Relaxed structures from a DFT study of one Se atom on free-standing monolayer h-BN with a 21.8° tilt boundary of pentagons and heptagons, with B-B bonds; the relaxed defect's two sides differ

They can include metastable forms, forms that only their symmetry keeps from distorting, and reference structures, such as a clean host or a free molecule. Many lattices were held, and may come from another functional. Learned potentials proposed many of the starting structures, and made any amorphous part.

A sheet (48 B, 48 N and 1 Se atoms), relaxed in r2SCAN+rVV10:
97
Lattice="13.2462 0 0 0 19.3225 0 0 0 14" pbc="T T F"
N 3.392 9.661 4.9
N 10.014 9.661 4.903
B 4.254 8.552 5.025
B 10.877 8.552 5.025
B 4.254 10.771 5.021
B 10.877 10.77 5.025
N 5.626 8.946 5.078
N 12.25 8.945 5.07
B 1.995 9.661 5.144
N 5.626 10.377 5.075
N 12.25 10.377 5.07
N 3.763 7.257 5.233
N 10.386 7.259 5.243
B 8.619 9.661 5.157
N 3.763 12.066 5.225
N 10.386 12.063 5.242
B 0.021 7.969 5.282
B 6.643 7.972 5.294
N 1.43 8.292 5.29
N 8.052 8.295 5.307
N 1.43 11.031 5.286
N 8.052 11.027 5.306
B 0.021 11.354 5.279
B 6.643 11.351 5.291
B 2.337 7.125 5.369
B 8.96 7.131 5.393
B 2.337 12.198 5.363
B 8.96 12.191 5.391
B 4.737 6.24 5.491
B 11.361 6.242 5.505
N 6.149 6.59 5.472
N 12.774 6.586 5.463
N 6.149 12.733 5.465
N 12.774 12.737 5.459
B 4.737 13.083 5.483
B 11.361 13.08 5.503
N 1.87 5.78 5.628
N 1.87 13.543 5.62
B 0.458 5.503 5.686
B 7.078 5.513 5.716
N 8.491 5.793 5.668
N 8.491 13.53 5.664
B 0.459 13.82 5.68
B 7.078 13.81 5.709
N 4.255 4.916 5.79
N 10.881 4.925 5.831
N 4.256 14.408 5.78
N 10.881 14.397 5.829
B 2.822 4.709 5.865
B 9.444 4.725 5.91
B 2.822 14.614 5.856
B 9.444 14.597 5.907
B 5.202 3.851 6.042
N 6.608 4.167 5.998
N 13.238 4.156 5.974
N 6.609 15.156 5.991
N 13.238 15.167 5.968
B 5.202 15.472 6.034
B 11.831 3.86 6.082
B 11.831 15.462 6.079
N 2.346 3.401 6.243
N 2.347 15.922 6.236
B 0.927 3.116 6.31
B 7.543 3.121 6.316
N 8.965 3.42 6.276
N 8.966 15.903 6.272
B 0.928 16.207 6.305
B 7.543 16.202 6.311
N 4.735 16.811 6.347
N 4.735 2.512 6.354
N 11.371 2.533 6.434
N 11.371 16.79 6.432
B 5.646 1.388 6.598
N 7.057 1.776 6.642
B 3.316 2.382 6.577
B 9.94 2.405 6.6
B 3.317 16.941 6.572
B 9.94 16.917 6.597
N 7.057 17.547 6.638
B 5.646 17.934 6.595
B 12.28 1.405 6.706
B 12.281 17.917 6.705
N 5.082 0 6.78
N 11.728 0 6.812
N 0.449 1.805 6.786
N 0.45 17.517 6.784
B 10.284 0 7.029
B 8.053 0.828 7.006
B 8.053 18.494 7.005
B 3.653 -0.001 7.123
N 9.453 1.178 7.079
N 9.453 18.144 7.077
N 2.851 1.2 7.212
N 2.852 18.12 7.211
B 1.447 1.103 7.533
B 1.447 18.217 7.533
Se 0.894 -0.001 9.1

A sheet (48 B, 48 N and 1 Se atoms), relaxed in r2SCAN+rVV10:
97
Lattice="13.2462 0 0 0 19.3225 0 0 0 14" pbc="T T F"
Se 0.819 19.291 5.477
N 10.028 9.668 6.524
N 3.388 9.668 6.582
B 4.256 8.564 6.724
B 10.891 8.563 6.69
N 5.633 8.952 6.739
B 10.891 10.769 6.714
N 12.265 8.952 6.769
B 8.638 9.665 6.831
N 5.632 10.38 6.756
N 12.265 10.379 6.784
B 4.256 10.768 6.752
B 2.01 9.665 6.932
B 1.438 1.053 7.03
N 3.766 7.295 7.048
N 10.397 7.285 6.964
B 6.652 8 7.017
N 8.064 8.316 7.008
N 8.064 11.011 7.033
B 6.652 11.327 7.049
N 10.397 12.041 7.013
B 8.972 7.163 7.122
B 0.029 8.005 7.091
N 1.437 8.323 7.128
B 0.029 11.32 7.125
N 3.766 12.029 7.104
B 1.438 18.249 7.059
N 1.437 11.002 7.157
B 8.972 12.162 7.167
N 2.85 1.166 7.32
B 11.37 6.295 7.308
N 6.157 6.638 7.273
N 12.78 6.643 7.325
B 2.348 7.179 7.256
B 2.347 12.143 7.308
N 6.157 12.684 7.328
N 8.5 5.841 7.438
B 4.746 6.302 7.353
N 12.78 12.678 7.383
B 4.746 13.02 7.416
B 11.37 13.027 7.369
N 2.849 18.144 7.356
B 7.089 5.569 7.517
N 8.5 13.48 7.498
B 3.664 19.317 7.468
N 10.888 4.984 7.632
B 0.467 5.587 7.626
N 1.878 5.868 7.61
B 7.089 13.752 7.577
B 9.452 4.777 7.665
N 4.267 4.999 7.718
N 1.878 13.451 7.678
B 0.466 13.731 7.693
N 10.887 14.335 7.702
B 9.452 14.543 7.73
N 0.454 1.778 7.761
B 3.327 2.405 7.778
B 11.841 3.918 7.833
N 6.619 4.229 7.799
B 2.833 4.796 7.778
N 4.267 14.32 7.79
B 2.833 14.522 7.85
B 3.326 16.912 7.832
N 0.453 17.538 7.805
N 5.089 -0.002 7.859
B 12.286 1.399 7.938
B 0.935 3.16 7.908
N 2.352 3.455 7.926
B 5.215 3.918 7.857
N 13.243 4.241 7.867
N 6.619 15.091 7.861
N 13.242 15.077 7.937
B 5.215 15.403 7.92
B 11.841 15.401 7.898
B 5.653 1.397 7.989
N 4.748 2.551 7.956
N 11.386 2.559 7.997
B 7.551 3.155 7.979
N 8.973 3.46 7.957
N 2.352 15.864 7.996
N 8.973 15.862 8.017
B 0.935 16.159 7.971
B 7.551 16.167 8.032
N 4.748 16.77 8.007
N 11.385 16.762 8.047
B 5.653 17.925 8.017
B 12.285 17.92 7.968
N 11.738 0 8.102
N 7.061 1.785 8.142
B 9.956 2.428 8.158
B 9.955 16.896 8.205
N 7.061 17.539 8.176
B 10.304 0.003 8.413
B 8.067 0.825 8.42
B 8.067 18.504 8.437
N 9.467 1.167 8.497
N 9.467 18.162 8.523

A sheet (48 B, 48 N and 1 Se atoms, net moment 2 μB), relaxed in r2SCAN+rVV10:
97
Lattice="13.2462 0 0 0 19.3225 0 0 0 14" pbc="T T F"
Se 1.018 19.306 5.508
N 3.39 9.662 6.266
N 10.012 9.662 6.259
B 4.253 8.555 6.403
B 10.875 8.553 6.39
N 12.249 8.947 6.438
N 5.627 10.378 6.45
N 12.249 10.377 6.442
B 4.253 10.771 6.4
B 10.875 10.77 6.397
N 5.626 8.947 6.452
B 1.997 9.662 6.538
B 8.62 9.662 6.538
N 3.762 7.266 6.645
N 10.385 7.265 6.632
N 3.762 12.059 6.641
N 10.385 12.058 6.644
B 0.019 7.979 6.685
B 6.643 7.98 6.695
N 1.429 8.301 6.7
N 8.052 8.301 6.702
N 1.429 11.023 6.702
N 8.052 11.023 6.706
B 0.019 11.344 6.692
B 6.643 11.345 6.696
B 2.337 7.141 6.8
B 8.96 7.14 6.796
B 2.337 12.184 6.801
B 8.96 12.183 6.805
B 4.736 6.258 6.935
B 11.359 6.257 6.923
N 6.148 6.604 6.901
N 12.771 6.603 6.89
N 6.148 12.72 6.903
N 12.771 12.718 6.903
B 4.736 13.066 6.935
B 11.359 13.065 6.938
N 1.868 5.807 7.095
N 8.491 5.808 7.096
N 1.868 13.515 7.104
N 8.491 13.515 7.108
B 0.456 5.533 7.152
B 7.079 5.532 7.159
B 0.456 13.789 7.166
B 7.079 13.792 7.166
B 2.821 4.742 7.345
B 9.443 4.742 7.344
N 4.255 4.945 7.274
N 10.878 4.944 7.265
N 4.256 14.378 7.279
N 10.878 14.377 7.284
B 2.821 14.58 7.355
B 9.443 14.579 7.36
B 5.205 3.882 7.53
B 11.828 3.882 7.522
N 6.611 4.193 7.464
N 13.233 4.194 7.458
N 6.611 15.13 7.473
N 13.233 15.126 7.477
B 5.205 15.441 7.537
B 11.828 15.438 7.54
N 2.342 3.436 7.713
N 8.965 3.438 7.717
N 2.342 15.885 7.728
N 8.964 15.883 7.732
N 4.742 2.547 7.847
N 11.364 2.546 7.84
B 0.921 3.145 7.758
B 7.544 3.14 7.764
B 0.922 16.175 7.775
B 7.544 16.182 7.776
N 4.742 16.775 7.856
N 11.364 16.774 7.857
B 5.652 1.405 8.041
B 12.27 1.404 8.03
B 3.316 2.416 8.019
B 9.937 2.416 8.015
B 3.316 16.907 8.031
B 9.937 16.906 8.029
B 5.652 17.918 8.047
B 12.27 17.918 8.04
N 0.436 1.792 8.061
N 7.061 1.791 8.075
N 0.436 17.528 8.076
N 7.061 17.532 8.083
N 5.103 0.001 8.187
N 11.725 0 8.187
B 3.665 0.001 8.425
B 10.285 0.001 8.421
B 1.44 0.831 8.38
B 8.055 0.831 8.41
B 1.441 18.491 8.388
B 8.055 18.494 8.415
N 2.834 1.18 8.483
N 9.454 1.179 8.475
N 2.835 18.144 8.492
N 9.454 18.145 8.482

A sheet (48 B, 48 N and 1 Se atoms), relaxed in r2SCAN+rVV10:
97
Lattice="13.2462 0 0 0 19.3225 0 0 0 14" pbc="T T F"
N 3.41 9.693 5.203
B 10.868 8.604 5.309
N 10.024 9.725 5.33
B 4.288 10.805 5.262
N 10.353 7.302 5.43
B 4.252 8.591 5.417
N 12.248 8.983 5.35
B 2.009 9.697 5.434
N 5.661 10.41 5.374
N 3.817 12.113 5.387
B 0.01 8.001 5.537
N 5.625 8.983 5.481
N 12.269 10.406 5.498
B 10.904 10.814 5.541
B 8.929 7.171 5.63
N 1.419 8.325 5.59
N 8.04 8.339 5.64
B 8.629 9.709 5.574
N 1.464 11.063 5.566
B 6.684 11.384 5.645
B 2.387 12.231 5.603
B 11.322 6.279 5.658
N 12.743 6.613 5.653
B 2.312 7.159 5.712
N 3.739 7.303 5.652
B 6.63 8.009 5.667
B 0.056 11.376 5.68
N 6.224 12.776 5.74
B 4.812 13.123 5.651
N 6.107 6.629 5.85
N 8.084 11.067 5.782
N 10.82 4.958 5.941
B 0.415 5.531 5.895
N 1.828 5.802 5.926
N 8.435 5.826 5.867
B 4.696 6.277 5.893
N 10.44 12.091 5.877
N 1.935 13.548 5.946
N 4.352 14.45 5.905
B 9.38 4.755 6.043
B 7.023 5.538 6.001
B 9.012 12.219 5.955
N 12.825 12.737 5.986
N 13.177 4.177 6.126
B 7.157 13.844 6.08
B 2.923 14.609 6.124
B 11.762 3.903 6.19
B 2.763 4.721 6.184
N 4.192 4.944 6.166
B 11.43 13.103 6.152
N 8.565 13.565 6.211
B 0.533 13.793 6.243
B 5.286 15.503 6.243
N 6.526 4.19 6.276
N 6.699 15.2 6.301
N 8.879 3.451 6.397
B 5.118 3.863 6.385
N 11.272 2.592 6.54
B 0.849 3.124 6.46
B 7.459 3.137 6.516
N 2.271 3.385 6.495
B 9.535 14.619 6.533
N 10.982 14.428 6.557
N 4.804 16.822 6.598
N 4.63 2.512 6.7
B 9.845 2.458 6.729
N 2.499 15.819 6.72
B 7.609 16.231 6.737
B 12.158 1.493 6.825
N 0.34 1.801 6.837
B 3.204 2.33 6.842
N 0.114 15.043 6.836
B 5.555 1.389 6.892
N 6.966 1.794 6.862
B 11.989 15.456 6.932
N 9.047 15.939 6.853
B 5.664 17.945 6.911
B 3.437 16.845 7.03
N 7.075 17.571 7.023
N 11.584 0.136 7.05
N 5.027 19.319 7.101
B 10.012 16.964 7.211
B 10.167 0.102 7.297
B 7.967 0.874 7.258
N 9.352 1.262 7.272
N 11.508 16.866 7.255
N 2.693 1.073 7.383
B 8.031 18.542 7.383
B 1.263 0.953 7.504
B 1.234 15.761 7.479
N 9.436 18.221 7.517
B 12.144 18.186 7.481
B 3.592 19.232 7.482
N 2.997 17.961 7.834
B 1.791 17.558 8.532
N 1.123 16.387 8.709
Se 0.4 18.981 8.797

A sheet (48 B, 48 N and 1 Se atoms), relaxed in r2SCAN+rVV10:
97
Lattice="13.2462 0 0 0 19.3225 0 0 0 14" pbc="T T F"
N 10.036 9.711 5.445
B 4.252 8.576 5.519
N 5.628 8.969 5.548
N 3.395 9.69 5.45
B 10.887 8.599 5.574
N 5.643 10.401 5.588
B 4.266 10.792 5.596
B 10.907 10.811 5.621
Se 0.675 18.282 5.565
N 3.755 7.278 5.71
N 12.261 8.983 5.663
B 8.635 9.703 5.674
N 12.275 10.412 5.693
N 10.376 7.31 5.768
B 6.639 7.998 5.771
N 8.048 8.337 5.802
B 2.009 9.681 5.752
N 8.081 11.065 5.831
B 6.67 11.37 5.824
B 4.721 6.253 5.943
N 6.131 6.613 5.939
B 2.333 7.143 5.877
B 8.947 7.176 5.899
B 0.025 8.003 5.857
N 1.436 8.313 5.861
N 3.787 12.069 5.897
N 10.431 12.102 5.858
B 9 12.226 5.947
B 11.345 6.3 6.04
N 12.763 6.627 6.009
N 1.454 11.033 5.988
B 0.049 11.37 5.975
N 6.188 12.743 6.047
N 1.857 5.79 6.086
B 2.368 12.187 6.124
B 2.797 4.692 6.213
N 4.229 4.914 6.194
B 0.442 5.534 6.171
B 7.051 5.539 6.201
N 8.463 5.838 6.171
N 12.818 12.748 6.204
B 4.776 13.071 6.154
B 11.411 13.107 6.171
N 8.54 13.567 6.199
B 7.125 13.824 6.269
B 1.318 0.663 6.397
N 2.309 3.336 6.382
N 13.209 4.187 6.403
B 9.413 4.782 6.429
N 10.85 4.992 6.356
N 10.949 14.444 6.432
B 9.505 14.637 6.429
B 0.882 3.083 6.479
B 5.16 3.845 6.457
B 11.797 3.925 6.535
N 6.566 4.189 6.479
N 1.914 13.493 6.531
N 0.368 1.717 6.592
B 3.25 2.256 6.563
B 0.501 13.796 6.583
N 4.309 14.366 6.552
N 6.656 15.162 6.567
B 12.188 18.155 6.599
N 2.728 0.908 6.681
N 4.682 2.475 6.675
B 5.253 15.438 6.728
B 11.918 15.509 6.712
N 9.02 15.951 6.741
N 11.439 16.895 6.717
B 12.196 1.458 6.806
N 11.317 2.609 6.843
B 7.503 3.155 6.811
N 8.921 3.481 6.8
B 2.889 14.534 6.795
B 7.593 16.225 6.815
N 11.628 0.115 7.006
B 5.617 1.378 6.967
N 0.046 15.122 6.984
B 9.999 16.988 6.978
N 7.018 1.799 7.11
B 9.899 2.474 7.099
N 4.78 16.767 7.071
N 7.087 17.568 7.112
B 5.676 17.927 7.132
N 5.077 19.306 7.15
B 3.609 19.251 7.26
B 10.247 0.082 7.429
N 2.452 15.771 7.369
B 8.07 18.531 7.447
B 8.027 0.868 7.495
B 3.412 16.836 7.488
N 9.474 18.203 7.463
N 9.421 1.247 7.593
B 1.009 16.009 7.647
N 2.97 18.152 7.987
B 1.683 17.858 8.384
N 0.656 17.087 8.555
